Within r2SCAN, Pd8Cu2Ga (space group No. 12) is found to have a C_abs/V of a small sphere in water (400–700 nm) of 17 μm²/μm³ and a C_abs/V of a small sphere in water (700–1350 nm) of 3.8 μm²/μm³.
Within r²SCAN+rVV10, KPuS2 (space group No. 166) is found to have an E_form of -1.97 eV per atom.